Calculated properties

DFT (PBE) gives a sheet of Mo2SeSTe2 (remark: doubtful) an electron affinity (EA) of 3.45 eV.